{"formula": "In7P3As3Sb", "sg": "Imm2", "xc": "GGA-PBEsol", "θD from the mean sound velocity [K]": 247.3}
{"formula": "Bi2SbZr3", "sg": "Cmcm", "xc": "r²SCAN", "θD from the mean sound velocity [K]": 282.5}
{"formula": "Ir2PtNi", "sg": "Cmcm", "xc": "GGA-PBEsol", "θD from the mean sound velocity [K]": 375.5}
{"formula": "Co2MnNi", "sg": "P4/mmm", "xc": "GGA-PBEsol", "remark": "not the ground state; doubtful", "θD from the mean sound velocity [K]": 609.2}